Calculations on rhombohedral Ti4Mo (R-3m) with hybrid DFT (HSE06) yield a volume of 17 Å³/atom.

With HISS+SOC, we obtain for tetragonal WAs (I4_1md) a calculated band gap of 0.0 eV.